LAK + Boltzmann transport with a constant mean free path run on ZrReSi (P6̄2m, No. 189), r2SCAN structure (remark: not checked against measurements) finished: transverse orbital magnetoresistance Δρ/ρ (averaged over three axes, with field times mean free path at 100 T nm) = 1.2 %, transverse orbital magnetoresistance Δρ/ρ (averaged over three axes, with field times mean free path at 1000 T nm) = 29 %, longitudinal orbital magnetoresistance Δρ/ρ (averaged over three axes, with field times mean free path at 100 T nm) = 0.63 %, longitudinal orbital magnetoresistance Δρ/ρ (averaged over three axes, with field times mean free path at 1000 T nm) = 8.6 %
r²SCAN+rVV10 run on amorphous Si₃N₄ surface with 4.3 NH₂ nm⁻² and 4.3 NH nm⁻², reaction MoOF4 → MoOF3* + F* at a full inhibitor layer of acetic acid (bound by AcOH + NH2* → C2H3O2* + NH3; 4.3 per nm²), less one molecule per cell,, 1.16 nm² cell (remark: not checked against measurements; from a constrained structure, not a true saddle; its edge-sharing tetrahedra may be unusually reactive; one patch of a glass that a learned potential made; the slab has a lower form; the true top may be higher) finished: transition-state energy (relative to the separated reactants) = -0.32 eV, activation barrier (from the adsorbed state) = 0.94 eV, shift of the transition-state energy by the inhibitor (inhibited less uninhibited surface, each at its best site) = 0.14 eV
rev-vdW-DF2 run on AlH₃Cl/Al₃Ta(110) (Al-terminated) (remark: this method missed its lab check) finished: formation energy (against Al(s), HCl(g) and H2(g)) = -2.35 eV
hybrid DFT (HSE06) run on N_O defect in amorphous InGaZnO₄, at an O site originally bonded to Ga at 1.82 Å, In at 2.10 Å, In at 2.11 Å (remark: a learned potential made the glass; not checked against measurements, and a related check on crystals missed; a single hole may be bound too weakly; one site in one model) finished: transition level below conduction band (+1/0) = 1.34 eV, transition level below conduction band (0/-1) = 0.17 eV, transition level above valence band (+1/0) = 1.01 eV, transition level above valence band (0/-1) = 2.19 eV